Calculated properties

| compound | case | functional | remark | NQCC C_Q for Ga-71 [MHz] |
|---|---|---|---|---|
| amorphous In-Ga oxide (In:Ga = 1:5) | Ga atom (bonded to 5 O; to 4 O without the defect; 3.62 Å from the defect) at an O vacancy holding one H (charge +1; as H on metal; the missing O was bonded to 3 Ga; nearest metals Ga at 1.5 Å, Ga at 1.9 Å, Ga at 3.4 Å, Ga at 3.6 Å and Ga at 3.6 Å) | LAK on r2SCAN geometries | such values missed their lab check; a learned potential made the glass; includes a lasting rearrangement of the glass | 10.6 |